Task: estimate the HSE06 + Boltzmann transport with a constant mean free path result for SrAg2Ge2 (I4/mmm) (cell and coordinates from the r²SCAN meta-GGA) (remark: the same calculation in r2SCAN missed its lab check).
Answer: apparent carrier density from the size of the mean Hall coefficient at 295 K 21.9 ×10²² cm⁻³ and Hall mobility at 295 K per nm of mean free path 0.177 cm²/(V s)

Q: What does PBEsol + Boltzmann transport with a constant mean free path give for LaRu3B2 (P6/mmm) (cell and coordinates from the r²SCAN meta-GGA) (remark: the same calculation in r2SCAN missed its lab check)?
A: The apparent carrier density from the size of the mean Hall coefficient at 295 K is 6.92 ×10²² cm⁻³ and the Hall mobility at 295 K per nm of mean free path is 0.845 cm²/(V s).